With r2SCAN meta-GGA, we obtain for Al₄GaAs₄Sb [C2] a CBM effective mass of 0.19 m0.

With rev-vdW-DF2, we obtain for ScSnSbTe4 [Cm] (remark: doubtful) a CBM effective mass of 1.08 m0.

Calculations on InAgMg₂S₄ [Cm] with AM05 yield a CBM effective mass of 0.20 m0.

With MVS, we obtain for Ba₂SiSe₃S₂ [Cm] a CBM effective mass of 1.35 m0.